DFT results

| crystal | space group | case | method | result |
|---|---|---|---|---|
| Ba3TaTi2O9 | P4/mmm | - | DFT-PBE | cell parameter a 4.067 angstrom; lattice parameter c 12.30 angstrom; mass density 6.797 g/cc; avg. NN distance r_NN 2.172 angstrom |
| TiSi5N8 | I-4 | at a pressure of 3 GPa | DFT (LDA) | cell parameter a 6.499 angstrom; lattice parameter c 6.465 angstrom; mass density 3.653 g/cc; avg. NN distance r_NN 1.735 angstrom; shortest bond length from Si to its first coordination sphere 1.710 angstrom; longest Si–neighbour distance in the first coordination sphere 1.758 angstrom |
| BaSrTi2O6 | Amm2 | (001) biaxial strain, ε = +2% | DFT-PBEsol | cell parameter a 8.006 angstrom; length of lattice vector b 5.693 angstrom; lattice parameter c 5.533 angstrom; mass density 5.488 g/cc; avg. NN distance r_NN 2.069 angstrom; shortest bond length from Sr to its first coordination sphere 2.655 angstrom |
| Eu3GeO5 | R3m | - | PBE+U | cell parameter a 7.648 angstrom; lattice parameter c 27.17 angstrom |
| MoIrO6 | P4/mmm | at a pressure of 10 GPa | DFT-PBE | cell parameter a 3.738 angstrom; lattice parameter c 7.488 angstrom; mass density 6.096 g/cc; avg. NN distance r_NN 1.866 angstrom; shortest bond length from Mo to its first coordination sphere 1.861 angstrom; longest Mo–neighbour distance in the first coordination sphere 1.869 angstrom |
| Al3InP4 | Amm2 | ε_[100] = +1.5%, uniaxial | DFT-PBE | cell parameter a 4.029 angstrom; length of lattice vector b 7.940 angstrom; lattice parameter c 11.14 angstrom; mass density 2.978 g/cc; avg. NN distance r_NN 2.404 angstrom; shortest bond length from P to its first coordination sphere 2.363 angstrom |
| Sr4ReCrO8 | P4/mmm | - | PBE+U | cell parameter a 3.885 angstrom; lattice parameter c 13.09 angstrom |
| HfSi3O8 | P2 | -0.75% biaxial strain in the (001) plane | DFT-PBE | cell parameter a 4.368 angstrom; length of lattice vector b 5.109 angstrom; lattice parameter c 4.766 angstrom; mass density 6.118 g/cc; avg. NN distance r_NN 1.787 angstrom; shortest bond length from O to its first coordination sphere 1.717 angstrom |
| NbGeSb | P4/nmm | ε_[110] = +3%, uniaxial | DFT-PBEsol | cell parameter a 3.751 angstrom; lattice parameter c 8.133 angstrom; mass density 8.344 g/cc; avg. NN distance r_NN 2.733 angstrom; shortest bond length from Ge to its first coordination sphere 2.610 angstrom; longest Ge–neighbour distance in the first coordination sphere 2.741 angstrom |
| WSSe | - | atomically thin sheet | DFT-PBE | cell parameter a 3.251 angstrom; avg. NN distance r_NN 2.465 angstrom; vertical distance between the top and bottom atoms 3.252 angstrom |
| Mn2Co4TlGa | R-3m | - | DFT-PBE | cell parameter a 4.145 angstrom; lattice parameter c 20.64 angstrom; mass density 10.05 g/cc; avg. NN distance r_NN 2.446 angstrom |
| Zr2TaTiSi4 | Pm | +2% uniaxial strain along [100] | DFT-PBEsol | cell parameter a 5.241 angstrom; length of lattice vector b 3.705 angstrom; lattice parameter c 6.657 angstrom; mass density 6.727 g/cc; avg. NN distance r_NN 2.534 angstrom; shortest bond length from Zr to its first coordination sphere 2.689 angstrom |